mBEEF predicts that Mg2YWO6 (R3) (remark: doubtful: it includes the strain energy of another functional's geometry) has an enthalpy of formation of -2.86 eV per atom.

PET-MAD-S 1.6 (machine-learned potential) gives YNaSn2S4 (P2/m) an enthalpy of formation of -1.23 eV per atom.